{"formula": "reduced-density amorphous InGaZnO₄ (ρ = 4.75 g cm⁻³)", "case": "O atom (bonded to 2 In and 1 Zn at 1.90 to 2.09 Å), quenched, defect-free, sample ID 7", "xc": "LAK on r2SCAN geometries", "remark": "such values missed their lab check; a learned potential made the glass", "¹⁷O quadrupole coupling C_Q (eQV_zz/h) [MHz]": 4.51}